DFT results

Calculations on a nitrogen–boron divacancy (VN–VB) in hexagonal BN with HSE06 (remark: the host may rearrange around v_B–v_N(+1)) yield a total spin moment for q = +1 of 1 Bohr magnetons.
With r2SCAN, we obtain for the (001) surface of YRhIr (Imma) (top layer half a layer of Rh, then Y) a surface energy γ of 2.02 J/m².
Calculations on the N-N pair (NO–NO) in anatase TiO2 with HSE06 (remark: N_O–N_O(+8) has rearranged away from the named sites; N_O–N_O(+8) may not be converged; a level of N_O–N_O may be missing) yield a binding energy Eb (N_{O}^+4 + N_{O}^+4 -> (N_{O}-N_{O})^+8, positive if bound) of 0.10 eV.
With r2SCAN+rVV10, we obtain for RhSeF (P3m1) a strain ε of the layer when freed from the bulk of 0.0 %, a bulk interlayer spacing of 4.83 Å and a shortest interatomic distance between layers of 3.08 Å.
With r2SCAN, we obtain for a configurationally random alloy of Ga0.625Mo0.375N (P63mc) (remark: The cell didn't keep the structure that is given, since its atoms lie 0.29 Å (rms) from their sites, so its values are those of a distorted form) an average Ga–N bond length of 1.97 Å and an average Mo–N bond length of 2.08 Å.
Calculations on Mg at the Hf position (MgHf) in ferroelectric orthorhombic HfO2 with PBE0 (remark: the host may rearrange around Mg_Hf(0)) yield a metastable charge-state transition level (−1/0) referenced to the VBM of 1.55 eV.
Calculations on Sb at the Ge position (SbGe) in layered monoclinic GeS2 (on the 4e position, fractional coordinates 0.34, 0.5, 0.7) with HSE06 yield a charge-state transition level (0/+1) referenced to the VBM of 1.79 eV, a charge-state transition level (0/+1) under the CBM of 1.68 eV, a charge-state transition level (−1/0) referenced to the VBM of 2.15 eV and a charge-state transition level (−1/0) under the CBM of 1.32 eV.
With HSE06, we obtain for antisite Nb on the Li sublattice (NbLi) in Li7NbO6 (R3) (site 3a: 0 0 0) (remark: The perfect crystal gains by a distortion that a defect or a carrier set off in another calculation, so it is probably unstable at 0 K, and these numbers are for the undistorted form) a charge-state transition level (+3/+4) referenced to the VBM of 2.37 eV, a charge-state transition level (+3/+4) under the CBM of 2.99 eV, a charge-state transition level (+2/+3) referenced to the VBM of 3.20 eV, a charge-state transition level (+2/+3) under the CBM of 2.17 eV, a charge-state transition level (+1/+2) referenced to the VBM of 3.52 eV and a charge-state transition level (+1/+2) under the CBM of 1.84 eV.
With r2SCAN, we obtain for the (001) surface of BaPb (Cmcm) (top layer BaPb, then BaPb) a Δz of surface Ba (positive away from the slab center) of 0.16 Å and a Δz of surface Pb (positive away from the slab center) of 0.01 Å.
With r2SCAN+rVV10, we obtain for a self-trapped hole polaron in ScI3 (R-3) a polaron binding energy of 0.03 eV, a height of the level above the top of the valence band of 0.62 eV and a distortion energy E_dist of 0.59 eV.
Calculations on the (011) surface of CoGe (Pnma) (top layer Ge, then Co) with r2SCAN yield a scalar surface stress ½ Tr f (positive if tensile) of -0.1 N/m.
With r2SCAN, we obtain for the (001) surface of ordered Ga0.5Al1.5O3 (P-1) (top layer Al2O4, then GaAl) a surface energy γ of 0.83 J/m².
With r2SCAN, we obtain for the F-F pair (FO–FO) in bromellite (BeO) (remark: F_O–F_O(-4) may not be converged; the host may rearrange around F_O–F_O(-4); some electrons of F_O(-3) may be the host's own) a binding energy Eb (F_{O}^-3 + F_{O}^-1 -> (F_{O}-F_{O})^-4, positive if bound) of 1.31 eV.
With PBE0, we obtain for Al on Zr's site next to Si on Zr's site in monoclinic ZrO2 (P21/c) (remark: the host may rearrange around Al_Zr–Si_Zr(+1); the host may rearrange around Al_Zr–Si_Zr(+2)) a charge-state transition level (+1/+2) referenced to the VBM of 0.78 eV.
With r2SCAN, we obtain for the (011) surface of La2NCl3 (Ibam) (top layer La, then Cl) a scalar surface stress ½ Tr f (positive if tensile) of -0.1 N/m.
Calculations on a configurationally random alloy of Sc0.75Mg0.25Ni2Sn (Fm-3m) with r2SCAN yield a formation energy from the elements of -0.45 eV/atom.